DFT results

Within rev-vdW-DF2, AlHCp adsorbed on Al-terminated θ-CuAl2(001) is found to have a shortest Al(adsorbate)–Al(surface) bond length of 2.60 Å, a closest H(ads)–Al(surf) contact of 1.72 Å, a maximum Al–C bond distance in the adsorbate of 2.45 Å, a longest carbon-carbon bond length in the adsorbate of 1.43 Å and an adsorbate Al–H bond length of 1.86 Å. Al(C2H5) adsorbed on Al/Sc-terminated Al3Sc(111) precovered with 13.8 Al per nm² (1.16 nm² cell) was studied in rev-vdW-DF2, where its shortest Al(adsorbate)–Al(surface) bond length equals 2.59 Å, its adsorbate Al–C bond length equals 1.98 Å, its adsorbate C–H bond length equals 1.10 Å and its d_C–C of the adsorbed species equals 1.54 Å.